Calculated properties

At the optB88-vdW level, a neutral Zr-on-Re antisite in ZrReSe4 (P-1) (36-atom cell, from the pure elements) (remark: doubtful: it includes the strain energy of another functional's geometry) shows a formation energy of -3.17 eV.
According to hybrid DFT (HSE06), a (0 1 0)-oriented surface of orthorhombic Sn2RuLa5 (Pbam) (12.5 Å thick film) (remark: doubtful: it includes the strain energy of another functional's geometry) has a surface energy of 0.84 J/m².
At the DFT (PBEsol) level, Si substituting for Ge (9-fold site) in LaRh6Ge4 (P-6m2) (25% Si) shows a density of states within about 0.4 eV of the Fermi level of 0.391 states/eV per atom.
According to PET-OMat-S (machine-learned potential), tetragonal Ir5W4Ta (P4/mmm) (remark: without LO-TO splitting) has a highest zone-center phonon frequency of 192 cm⁻¹.